Simulation summary

Compound	Symmetry	Theory	Result
LaInMo2O8	P-3m1	r2SCAN+U	minimum Mo–O interatomic distance 1.72 Å; minimum La–O interatomic distance 2.40 Å; minimum In–O interatomic distance 2.92 Å
C4H6N4O	P21/c	r2SCAN+rVV10	minimum H–N interatomic distance 1.01 Å; minimum C–N interatomic distance 1.16 Å; minimum C–O interatomic distance 1.27 Å; NN C–C separation 1.39 Å
Cs2Sn2Se5	C2/c	r2SCAN+rVV10	minimum Sn–Se interatomic distance 2.56 Å; minimum Cs–Se interatomic distance 3.50 Å
Ba3In2Ga3	P63/mmc	r²SCAN	NN Ga–Ga separation 2.54 Å; minimum In–Ga interatomic distance 2.81 Å; NN Ba–Ba separation 3.47 Å; minimum Ba–Ga interatomic distance 3.65 Å
Fe2Co5	C2/m	r²SCAN	NN Co–Co separation 2.42 Å; minimum Fe–Co interatomic distance 2.43 Å
Ca3Cu11	Immm	r²SCAN	NN Cu–Cu separation 2.42 Å; minimum Ca–Cu interatomic distance 2.87 Å
Mg8Pt2Ge	Immm	r²SCAN	minimum Mg–Pt interatomic distance 2.72 Å; NN Mg–Mg separation 2.78 Å; minimum Mg–Ge interatomic distance 2.82 Å
La12Ni6Bi	Im-3	r²SCAN	NN Ni–Ni separation 2.55 Å; minimum La–Ni interatomic distance 2.76 Å; minimum La–Bi interatomic distance 3.74 Å
Sr2AuAl	P21/m	r²SCAN	minimum Au–Al interatomic distance 2.55 Å; minimum Sr–Al interatomic distance 3.32 Å
CsRbCeBr6	P-31c	r2SCAN+rVV10	minimum Ce–Br interatomic distance 2.79 Å; minimum Rb–Br interatomic distance 3.44 Å; minimum Cs–Br interatomic distance 3.55 Å
SrTiAsO	P63mc	r²SCAN	minimum Ti–O interatomic distance 1.80 Å; minimum Sr–O interatomic distance 2.55 Å; minimum Ti–As interatomic distance 2.56 Å
Co3Sb5As	P2/m	r²SCAN	minimum Co–As interatomic distance 2.39 Å; minimum Co–Sb interatomic distance 2.50 Å
Y6SiS4	Cmcm	r²SCAN	minimum Y–S interatomic distance 2.70 Å; minimum Y–Si interatomic distance 2.87 Å
TlAg3HfTe4	P-43m	r2SCAN+rVV10	minimum Hf–Te interatomic distance 2.71 Å; minimum Ag–Te interatomic distance 2.86 Å; minimum Tl–Te interatomic distance 3.15 Å
K2F13	P-1	r²SCAN	NN F–F separation 1.41 Å; minimum K–F interatomic distance 2.67 Å
NdOsO4	Pna21	r²SCAN	minimum Os–O interatomic distance 1.88 Å; minimum Nd–O interatomic distance 2.31 Å
CrRhO4	I41md	r2SCAN+U	minimum Cr–O interatomic distance 1.91 Å; minimum Rh–O interatomic distance 1.94 Å
Sb2XeF16	P-1	r2SCAN+rVV10	minimum Xe–F interatomic distance 1.82 Å; minimum Sb–F interatomic distance 1.86 Å
La4PtN2Te2	C2/m	r2SCAN+rVV10	minimum La–N interatomic distance 2.23 Å; minimum La–Pt interatomic distance 2.94 Å; minimum La–Te interatomic distance 3.38 Å
La4GeBi	C2/c	r²SCAN	minimum La–Ge interatomic distance 3.15 Å; minimum La–Bi interatomic distance 3.38 Å
CaAgAl3	I4mm	r²SCAN	minimum Ag–Al interatomic distance 2.58 Å; minimum Ca–Ag interatomic distance 3.21 Å
K2CaSi4O10	P-1	r²SCAN	minimum Si–O interatomic distance 1.57 Å; minimum Ca–O interatomic distance 2.24 Å; minimum K–O interatomic distance 2.59 Å
Na2FeO4	Cmcm	r2SCAN+U	minimum Fe–O interatomic distance 1.63 Å; minimum Na–O interatomic distance 2.31 Å
CoNi3	Cmmm	r²SCAN	NN Co–Co separation 2.45 Å; NN Ni–Ni separation 2.45 Å
RbK2H3	P-3m1	r²SCAN	minimum K–H interatomic distance 2.85 Å; minimum Rb–H interatomic distance 2.95 Å
Sc6Ge2SiS3	C2/m	r²SCAN	minimum Sc–Si interatomic distance 2.67 Å; minimum Sc–Ge interatomic distance 2.69 Å; minimum Sc–S interatomic distance 2.69 Å
TiNbVAl	F-43m	r²SCAN	minimum Nb–V interatomic distance 2.76 Å; minimum Ti–Al interatomic distance 2.76 Å; minimum Ti–Nb interatomic distance 2.76 Å
DyBe13	Fm-3c	r²SCAN	NN Be–Be separation 2.14 Å; minimum Dy–Be interatomic distance 2.99 Å
Ba5Fe4S11	Pmn21	r2SCAN+rVV10	minimum Fe–S interatomic distance 2.21 Å; minimum Ba–S interatomic distance 3.12 Å
Ta2V3Si	P63/mmc	r²SCAN	NN V–V separation 2.40 Å; minimum V–Si interatomic distance 2.54 Å; minimum Ta–Si interatomic distance 2.88 Å
Y2RuIn8	P4/mmm	r²SCAN	minimum Ru–In interatomic distance 2.74 Å; NN In–In separation 2.96 Å; minimum Y–In interatomic distance 3.23 Å
CuMg2Ta2O8	C2/c	r²SCAN	minimum Ta–O interatomic distance 1.84 Å; minimum Cu–O interatomic distance 1.91 Å; minimum Mg–O interatomic distance 1.98 Å